First-principles data

In1 O8 Sc1 W2 (P-3m1); GW (G0W0 from r2SCAN); theoretical band gap 6.70 eV
Ca2 Ga3 Ru1 (R-3m); DFT (PBEsol); theoretical band gap 0.00 eV
Hf1 N2 Nb1 (P-6m2), 3/3 superlattice; hybrid DFT (HSE06); theoretical band gap 0.00 eV
AgCu3 (Pmmm), on the lattice of NiCu3; DFT (PBEsol); theoretical band gap 0.00 eV
FeVF6 (Fm-3m), on the lattice of FeNbF6; DFT (r2SCAN) (remark: doubtful: the run may have ended in a false, metastable or unconverged electronic or spin state); theoretical band gap 0.00 eV
aluminium monoselenide (P63/mmc); HSE12s; theoretical band gap 0.00 eV
O5 Rb1 Sr2 Ta1 (Immm); TASK; theoretical band gap 4.44 eV
Ca3 La1 O9 Y3 (R3); hybrid DFT (HSE06); theoretical band gap 5.50 eV
Au1 Br1 Rb2 (R3m); hybrid DFT (HSE06); theoretical band gap 3.12 eV
CsRb5Au2Br4 (C2/m); DFT (r2SCAN); theoretical band gap 3.53 eV
Ga5 N6 Sc1 (P-4m2), at the lattice parameters of ScAl5N6; TASK; theoretical band gap 3.21 eV
Fe1 La1 Mn1 Pb2 (I-4m2); hybrid DFT (HSE06) (remark: not the ground state); theoretical band gap 0.00 eV
Br1 Cl2 Cu2 Hg1 I1 (P1), biaxial ε∥ = +1.6%, (001) plane; DD-RSH-CAM; theoretical band gap 2.84 eV
S4 Sn1 Te1 (P2/m); MVS; theoretical band gap 1.16 eV
sanmartinite (zinc tungsten oxide); DD-RSH-CAM; theoretical band gap 5.72 eV
Ga2 In1 P3 (I-4m2); hybrid DFT (HSE06); theoretical band gap 2.10 eV
Ag3 Bi1 Cd2 O6 (C2/m), biaxial ε∥ = -1%, (010) plane; LAK (remark: doubtful: so small a gap may close between the k-points); theoretical band gap 0.09 eV
Br5 K2 P1 (C2); DFT (PBEsol); theoretical band gap 1.90 eV
Br3 H2 I1 Sc2 (P3m1); HISS; theoretical band gap 3.39 eV
Ga7AlTe8 (P3m1); HSE06+D3(BJ); theoretical band gap 0.67 eV
hafnium tungstate (P-3m1); HSE06+D3; theoretical band gap 5.25 eV
As1 Ca4 O1 Sb1 (I4mm), biaxial ε∥ = +1.6%, (100) plane; HSE12s; theoretical band gap 1.77 eV
ZrAuAl (F-43m); DD-r2SCANH; theoretical band gap 0.89 eV
As1 Ga1 In3 P3 (Amm2), biaxial ε∥ = +1%, (001) plane; DD-r2SCANH; theoretical band gap 1.24 eV
Cs3 Li3 Sb2 (R-3m); hybrid DFT (HSE06); theoretical band gap 1.67 eV
Ga2 Mg1 Te4 (P-42m); M06-SX; theoretical band gap 1.61 eV
TaAu (P4/nmm), 2 + 2 superlattice; rMS-RPBEl; theoretical band gap 0.00 eV
Pt2 Ta1 (Cmcm); vdW-DF-C09; theoretical band gap 0.00 eV
Cd1 Pb1 Se2 (P4/mmm); hybrid DFT (HSE06); theoretical band gap 0.00 eV
Cs2GeCl5Br (I4mm); PBEsol+D3; theoretical band gap 1.62 eV
Br4 I2 Nb1 O2 Ta1 (Cm); HSEsol; theoretical band gap 1.70 eV
Cr1 F6 Pb1 (R-3), at the lattice parameters of PbMoF6; PBEsol+DMFT; theoretical band gap 0.00 eV